DFT results

Formula & Symmetry & System & Method & Result \\
\hline
RbKLu$_{2}$S$_{4}$ & C2/m & - & PET-OMat-S (machine-learned potential) & G$_{Hill}$ 28.69 GPa; E$_{VRH}$ 70.89 GPa \\
TiV2NbO8 & C2/m & +2.4% biaxial strain in the (010) plane, other dimensions held & PBEsol & total magnetic moment per atom 0.25 μB/atom \\
ordered NiGe$_{0.5}$Si$_{0.5}$ & Pmc2$_{1}$ & - & MACE-MPA-0 (machine-learned potential) & V/N 12.9 Å³/atom \\
ScInO$_{3}$ & R32 & R32 ordered phase, 88% dissimilar pairs & MACE-MPA-0 (machine-learned potential) & G$_{Hill}$ 69.76 GPa; E$_{VRH}$ 183.2 GPa; maximum phonon frequency at Γ (simulation cell) 623.0 cm-1; total energy with respect to the R3c-ordered phase 3.693 meV atom⁻¹ \\
HfGeSiN$_{4}$ & Pm & - & PBE & electron effective mass 0.38 m_0 \\
Zn$_{4}$GeSiO$_{8}$ & I$\bar{4}$ & uniaxial strain ∥ [001]: +1.5% & PBEsol & a 7.033 angstrom; c lattice constant 6.629 angstrom; density 4.965 g/cm^3; ⟨d$_{NN}$⟩ 1.777 angstrom; shortest O–neighbor distance in the first coordination shell 1.651 angstrom; distance from oxygen to the furthest atom in its first coordination sphere 1.957 angstrom \\
LaScO$_{3}$ & C2/m & under biaxial strain of -1.5% in the (100) plane, other dimensions fixed & PBEsol & harmonic mean of the directional hole effective masses 1.578 m_0; strain energy 6.837 meV atom⁻¹; average in-plane normal stress (+ tensile, − compressive) -4.587 GPa \\
RbTlBi$_{2}$O$_{4}$ & C2 & - & SevenNet-0+D3(BJ) (machine-learned potential) & formation enthalpy -1.24 eV/atom \\
TaV3C4 & P-6m2 & - & PBE & V/N 11.4 Å³/atom \\
BaCaTi$_{2}$O$_{6}$ & P4/mmm & under biaxial strain of +1.5% in the (001) plane, other dimensions fixed & PBEsol & ⟨d$_{NN}$⟩ 2.114 angstrom; shortest Ti–neighbor distance in the first coordination shell 1.892 angstrom; distance from titanium to the furthest atom in its first coordination sphere 2.008 angstrom \\
NaIn & Fd-3m & - & PBE & DOS within ~0.2 eV of E$_{F}$ 0.255 states/eV per atom; average v$_{F}$ 7.461 10⁵ m/s \\
ordered GeSe$_{0.5}$Te$_{0.5}$ & - & free-standing 2D crystal, biaxially strained in plane by +1.5% & r²SCAN+rVV10 & ⟨d$_{NN}$⟩ 2.613 angstrom; geometric thickness (center to center of the outermost atoms) 8.747 angstrom; shortest Se–neighbor distance in the first coordination shell 2.528 angstrom; distance from selenium to the furthest atom in its first coordination sphere 2.644 angstrom \\